DFT results

Crystal, Space group, Case, Theory, Remark, Result, expt.
AlB2-type TaB2, P6/mmm, "(10-11) surface, 16.6 Å film", r2SCAN+SOC, -, theoretical band-gap energy 0.0 eV, "bulk TaB2 (P6/mmm): band gap 0 eV (metallic, no gap)"
Zr2Nb2C3, C2/m, -, DFT (PBEsol), -, "electronic DOS in a window of about ±0.4 eV centered on the Fermi energy 0.322 states/eV per atom; G_Hill 140.5 GPa; Young's modulus (Voigt–Reuss–Hill average) 344.9 GPa; Poisson's ratio (Voigt–Reuss–Hill average) 0.227; speed of sound (longitudinal, polycrystalline) 7.475 km/s; isotropic aggregate V_S 4.441 km/s", -
RuCo5Cu2, Immm, -, vdW-DF2, -, magnetic moment 1.0 Bohr magnetons per atom, -
(100) MgLiBN₂ surface, I4̄m2, 15.1 Å thin film, DFT (LDA), doubtful: it includes the strain energy of another functional's geometry, surface energy γ 0.8 J/m2, -
MnAg3S4, I-42m, -, SevenNet-0 (machine-learned potential), -, volume per atom 22 Å3/atom, -
Zn₂CdSSe₂, I4̄m2, -, DFT (PBEsol), -, Debye temperature from elastic constants 251.4 K, -
AuIr₂Ta₂, P4/mbm, "neutral Au vacancy, 30 atoms per supercell", DFT (PBEsol), -, electronic DOS in a window of about ±0.4 eV centered on the Fermi energy 0.618 states/eV per atom, -
RuLa₂Si, R3m, "neutral Ru vacancy, 28-atom simulation cell, with respect to the elemental phases", r2SCAN+SOC, doubtful: it includes the strain energy of another functional's geometry, E_form 1.8 eV, -
β-CuPd, -, "Si atom occupying a Cu lattice site, 1/16 substitution", DFT (r2SCAN), -, substitution energy -2.4 eV, -
(101̄0) Y₂MgS₃ surface, P3̄m1, 9.8 Å thin film, hybrid DFT (HSE06), doubtful, electronic DOS in a window of about ±0.2 eV centered on the Fermi energy 0.364 states/eV per atom, -
(001) InZnSr₃ surface, Cmcm, 11.3 Å thin film, hybrid DFT (HSE06), doubtful: it includes the strain energy of another functional's geometry, surface energy γ 0.5 J/m2, -
(110) rock-salt plutonium telluride surface, -, 10.9 Å thin film, MACE-MPA-0 (machine-learned potential), -, surface energy γ 0.8 J/m2, -
MnCuCs₂I₅Cl, Fmm2, -, DFT (PBEsol), -, effective mass of electrons 0.54 m_0, -
Th₂S₂SeH₂, -, "Bi atom occupying a Se lattice site in a sheet, 1/4 substitution", rMS-RPBEl, -, net magnetic moment of the simulation cell (spin only) 1 μB; highest spin magnetic moment among all atomic sites 0.283 μB, -
(110) Al₂FeMn surface, Cmcm, 12.2 Å thin film, PBEsol+DMFT, -, long-time d-shell moment in the paramagnet (maximum over sites) 2.931 μB; largest unscreened (instantaneous) d-shell local moment 3.199 μB, -
Co3Pt2Ni4, -, "(100) film, about 11 Å thick (on the ordered crystal's own axes), with Fe for the outermost Ni", hybrid DFT (HSE06), doubtful, workfunction 4.2 eV, -
InLaSr, P6₃/mmc, -, r2SCAN+rVV10, -, theoretical HOMO-LUMO gap 0.000 eV, -
CrScNa₂Se₄, P2/m, "neutral Na vacancy (site 1 of 2), 32 atoms per supercell", DFT (r2SCAN), "doubtful: the moment doesn't fit the electron count, so bands are partly filled on this k-mesh", net magnetic moment of the simulation cell (spin only) 11.44 μB; highest spin magnetic moment among all atomic sites 3.085 μB, -
TiNi3Zn2, P4/mmm, "(110) surface, 3.8 Å film", DFT (r2SCAN), -, surface energy γ 1.8 J/m2, -
(311) antifluorite dimagnesium silicide surface, -, 22.9 Å thin film, DFT (LDA), -, electron affinity 3.8 eV, -
PdSeICl, P1̄, -, hybrid DFT (HSE06), -, theoretical lowest direct bandgap 1.583 eV, -
Co₂RhLa₆, P3̄1m, -, DFT (r2SCAN), -, volume per atom 33 Å3/atom, -
Zr₂Mn₂AgLiS₈, Imm2, -, DFT (r2SCAN), not the ground state, density 3.833 g cm⁻³; ⟨d_NN⟩ 2.441 Å; a 7.443 Å; b 7.549 Å; c-axis lattice parameter 10.23 Å; mean separation ⟨d⟩ between lithium and its 4 closest neighbors 2.415 Å, -
MnNi2Al4, R-3m, "neutral Ni vacancy, 28-atom cell", DFT (PBEsol), -, electronic DOS in a window of about ±0.4 eV centered on the Fermi energy 0.575 states/eV per atom; DOS spin polarization near E_F -49.18 %; net magnetic moment of the simulation cell (spin only) 6.643 μB; highest spin magnetic moment among all atomic sites 2.152 μB, -
(100) CoFe₇ surface, I4/mmm, 4.0 Å thin film, PBEsol+SOC, doubtful: it includes the strain energy of another functional's geometry, surface energy γ 2.7 J/m2, -
(110) AgZrHf surface, P4/mmm, 4.5 Å thin film, MS0, -, workfunction 3.9 eV, -
ZrPd5Zn4, P4/mmm, -, SevenNet-0 (machine-learned potential), doubtful: it relaxed to a cell whose proportions differ from the given one's by over 8%, C11 119.5 GPa; C12 127.4 GPa; C13 123.0 GPa; C33 152.6 GPa; C44 33.66 GPa, -
Pd₆SiSb₂, P31m, -, rMS-RPBEl, -, electronic DOS in a window of about ±0.4 eV centered on the Fermi energy 0.347 states/eV per atom, -
(311) α′-InAg₃ surface, Pm3̄m, 3.7 Å thin film, DFT (PBEsol), doubtful, electronic DOS in a window of about ±0.2 eV centered on the Fermi energy 0.480 states/eV per atom, -
Ni₂Pt₅Co₂Fe, P2/m, -, PBEsol+DMFT, -, long-time d-shell moment in the paramagnet (maximum over sites) 2.643 μB; largest unscreened (instantaneous) d-shell local moment 2.857 μB, -
InGaSTe, R3m, -, optB88-vdW, -, effective mass of electrons 0.12 m_0, -
γ-YPS, -, "S atom occupying an O lattice site (site 3 of 4), with 3.57% sulfur", hybrid DFT (HSE06), -, theoretical largest gap near E_F 6.075 eV; theoretical HOMO-LUMO gap 6.075 eV, -